Simulation summary

formula, method, "shortest C-Ru distance (adsorbate C, surface Ru) [Å]", "shortest H-Ru distance (adsorbate H, surface Ru) [Å]", "shortest O-Ru distance (adsorbate O, surface Ru) [Å]", r(C–H) within the adsorbate [Å], longest carbon-carbon bond length in the adsorbate [Å], r(C–O) within the adsorbate [Å]
CH3C(CH)CHC(CH3)CH2O adsorbed on Ru(0001), rev-vdW-DF2, 2.06, 1.96, 2.10, 1.16, 1.53, 1.43